First-principles data

1. SrMg2N2 (P-3m1): optB86b-vdW average volume per atom 14 Å³ per atom
2. Cs2Se5 (P212121): r²SCAN+rVV10 average volume per atom 35 Å³ per atom